Simulation summary

Q: What does RPBE give for the (201) surface of Sc2Co2In (P4/mbm)?
A: The adsorption energy of N by RPBE is -1.12 eV.

Q: What does RPBE give for C15 Ir2Nd (slab: large) (remark: −1.00 eV on another face)?
A: The adsorption energy of N by RPBE is -0.60 eV.

Task: estimate the RPBE result for the (100) surface of Nb2O3 (C2/c) (slab: large).
Answer: adsorption energy of N by RPBE 0.86 eV

Q: What does RPBE give for the Mo6Se7 (10-11) surface (R3, No. 146)?
A: The adsorption energy of N by RPBE is -0.94 eV.

Task: estimate the RPBE result for the CoB (111) surface (Cmcm, No. 63) (slab: large).
Answer: adsorption energy of N by RPBE -0.02 eV, adsorption energy of O by RPBE -0.16 eV and adsorption energy of N less that of O by RPBE 0.14 eV

Q: What does RPBE give for Ru2BaSi (Cmcm, No. 63) (remark: −0.74 eV on another face)?
A: The adsorption energy of N by RPBE is -1.59 eV.

Task: estimate the RPBE result for the (001) surface of Dy2Co2Sn (Immm).
Answer: adsorption energy of N by RPBE -1.20 eV

Task: estimate the RPBE result for the Mo7Se8 (10-11) surface (P31, No. 144).
Answer: adsorption energy of N by RPBE -1.01 eV

Task: estimate the RPBE result for the Ga3Ba12O4 (110) surface (Im-3, No. 204) (remark: relaxed again to a volume 8% larger than its try's).
Answer: adsorption energy of N by RPBE -0.86 eV

Q: What does RPBE give for the PtHo2 (001) surface (Pnma, No. 62)?
A: The adsorption energy of N by RPBE is -2.07 eV, the adsorption energy of N2 by RPBE is -1.36 eV and the adsorption energy of N less that of N2 by RPBE is -0.72 eV.

Q: What does RPBE give for TmZrGa4 (C2/m) (remark: −1.17 eV and −0.80 eV on other faces)?
A: The adsorption energy of N by RPBE is -1.04 eV.

Task: estimate the RPBE result for the (010) surface of Mg3Co2Ga7 (C2/c).
Answer: adsorption energy of N by RPBE 0.03 eV